DFT results

orthorhombic CoScC2 (Amm2, no. 38) by WC → cell volume per atom 10.3 Å³/atom
CaPd2Sn (P4/mmm) by vdW-DF3-opt2 → cell volume per atom 19.1 Å³/atom
monoclinic ThCs2I2Br4 (C2/m, no. 12) by PBEsol → cell volume per atom 40.7 Å³/atom
orthorhombic ZnCa2BaO4 (Cmmm, no. 65) by PBEsol+U → cell volume per atom 14.0 Å³/atom